Simulation summary

According to PBEsol, a (10-10) film of zinc(II) oxide (ZnO) (~8 Å thick, outermost O replaced by Te) has a work function φ of 3.5 eV.
At the PBE level, the (11-20) face of Ga2SbBi [No. 160] (6.7 Å thick layer) shows a work function φ of 4.3 eV.